DFT results

| Formula | System | Method | Remark | Quadrupole coupling C_Q of ¹⁷O [MHz] | Field-gradient asymmetry η |
|---|---|---|---|---|---|
| non-crystalline InGaZnO4 formed by cooling at 3 kelvin per picosecond | O atom (bonded to 1 Ga and 2 Zn; 3.03 Å from the defect) at an O vacancy holding one H (charge -1; as H on metal; the missing O was bonded to 2 In and 1 Ga; nearest metals Ga at 1.5 Å, In at 1.8 Å, In at 2.3 Å, Zn at 3.1 Å and Zn at 3.2 Å) | DFT (r2SCAN) | such values missed their lab check; a learned potential made the glass; it may ionize in a larger cell; metals trap two of the electrons, and in HSE06 such forms are almost never as stable as charge +1 | 5.39 | 0.51 |